Simulation summary

* MgZnSe2 (P-4m2), interstitial Ta, an ordered alloy: DD-RSH-CAM (remark: a lower state may be missing; this method missed its lab check on levels) ZPL for capture of a valence-band hole (initial charge state +1) 2.78 eV, d$_{FC}$ (hole capture, initial charge state +1) 0.68 eV, average phonon energy ⟨ħω⟩ for hole trapping at a defect of charge +1 18 meV, lower bound to the Huang-Rhys S factor for hole capture at a centre in charge state +1 36.7, classical barrier ΔE$_{b}$ for non-radiative hole capture in the +1 charge state 1.63 eV, vertical emission energy for radiative hole capture by the +1 state 2.10 eV
* CdMg$_{3}$Te$_{4}$ (P$\bar{4}$3m), Pb$_{Cd}$ defect, ordered alloy: DD-RSH-CAM ZPL energy for electron capture by the +1 charge state 2.25 eV, E$_{rel}$ (e⁻ capture at q = +1) 0.29 eV, mean energy of the phonons coupled to electron capture by a center of charge +1 24 meV, lower limit of the Huang-Rhys parameter for electron capture at q = +1 12.1, classical nonradiative multiphonon (NMP) barrier for electron capture in charge state +1 3.36 eV, E$_{em}$ (radiative e⁻ capture, initial charge +1) 1.96 eV
* Zn4SeS3 (P-43m), Cr on Zn's site, an ordered alloy: HSE06 (remark: this method missed its lab check on levels) ZPL energy for electron capture by the +1 charge state 2.30 eV, E$_{rel}$ (e⁻ capture at q = +1) 0.44 eV, mean energy of the phonons coupled to electron capture by a center of charge +1 35 meV, lower limit of the Huang-Rhys parameter for electron capture at q = +1 12.4, classical nonradiative multiphonon (NMP) barrier for electron capture in charge state +1 2.00 eV, E$_{em}$ (radiative e⁻ capture, initial charge +1) 1.87 eV
* AlInP$_{2}$ (P$\bar{4}$m2), Mo$_{In}$ defect: r²SCAN with HSE06 band edges ZPL for capture of a valence-band hole (initial charge state 0) 1.24 eV, d$_{FC}$ (hole capture, initial charge state 0) 0.22 eV, average phonon energy ⟨ħω⟩ for hole trapping at a defect of charge 0 35 meV, lower bound to the Huang-Rhys S factor for hole capture at a centre in charge state 0 6.2, classical barrier ΔE$_{b}$ for non-radiative hole capture in the 0 charge state 1.21 eV, free-to-bound emission linewidth at 300 K (hole capture in charge state 0) 0.27 eV
* Al$_{2}$MgO$_{4}$ spinel (Fd$\bar{3}$m), W$_{Mg}$ defect: r²SCAN with HSE06 band edges ZPL for capture of a valence-band hole (initial charge state +1) 4.51 eV, d$_{FC}$ (hole capture, initial charge state +1) 1.69 eV, average phonon energy ⟨ħω⟩ for hole trapping at a defect of charge +1 64 meV, lower bound to the Huang-Rhys S factor for hole capture at a centre in charge state +1 26.2, classical barrier ΔE$_{b}$ for non-radiative hole capture in the +1 charge state 1.18 eV, free-to-bound emission linewidth at 300 K (hole capture in charge state +1) 0.84 eV
* AlGa$_{3}$P$_{4}$ (P$\bar{4}$3m), Nb$_{Ga}$ defect, ordered alloy: HSE06 ZPL energy for electron capture by the +1 charge state 1.59 eV, E$_{rel}$ (e⁻ capture at q = +1) 0.14 eV, mean energy of the phonons coupled to electron capture by a center of charge +1 42 meV, lower limit of the Huang-Rhys parameter for electron capture at q = +1 3.5, classical nonradiative multiphonon (NMP) barrier for electron capture in charge state +1 3.61 eV, E$_{em}$ (radiative e⁻ capture, initial charge +1) 1.45 eV
* rutile MgF$_{2}$, Ir$_{Mg}$ defect: DD-RSH-CAM ZPL for capture of a valence-band hole (initial charge state 0) 8.79 eV, d$_{FC}$ (hole capture, initial charge state 0) 2.86 eV, average phonon energy ⟨ħω⟩ for hole trapping at a defect of charge 0 52 meV, lower bound to the Huang-Rhys S factor for hole capture at a centre in charge state 0 55.5, classical barrier ΔE$_{b}$ for non-radiative hole capture in the 0 charge state 3.07 eV, vertical emission energy for radiative hole capture by the 0 state 5.93 eV
* zinc-blende CdTe (F$\bar{4}$3m), C$_{Cd}$ defect: r²SCAN+rVV10 with HSE06 band edges ZPL energy for electron capture by the +1 charge state 1.01 eV, E$_{rel}$ (e⁻ capture at q = +1) 0.29 eV, mean energy of the phonons coupled to electron capture by a center of charge +1 16 meV, lower limit of the Huang-Rhys parameter for electron capture at q = +1 18.5, classical nonradiative multiphonon (NMP) barrier for electron capture in charge state +1 0.44 eV, emission linewidth at 300 K for electron capture by the +1 charge state 0.30 eV
* zinc-blende AlSb, Re$_{Al}$ defect: HSE06 ZPL for capture of a valence-band hole (initial charge state -1) 1.39 eV, d$_{FC}$ (hole capture, initial charge state -1) 0.19 eV, average phonon energy ⟨ħω⟩ for hole trapping at a defect of charge -1 23 meV, lower bound to the Huang-Rhys S factor for hole capture at a centre in charge state -1 8.2, classical barrier ΔE$_{b}$ for non-radiative hole capture in the -1 charge state 1.87 eV, vertical emission energy for radiative hole capture by the -1 state 1.20 eV
* Al$_{4}$Sb$_{3}$As (P$\bar{4}$3m), Pb$_{Al}$ defect, ordered alloy: HSE06 (remark: this method missed its lab check on levels) ZPL for capture of a valence-band hole (initial charge state 0) 1.01 eV, d$_{FC}$ (hole capture, initial charge state 0) 0.16 eV, average phonon energy ⟨ħω⟩ for hole trapping at a defect of charge 0 24 meV, lower bound to the Huang-Rhys S factor for hole capture at a centre in charge state 0 6.7, classical barrier ΔE$_{b}$ for non-radiative hole capture in the 0 charge state 1.14 eV, vertical emission energy for radiative hole capture by the 0 state 0.85 eV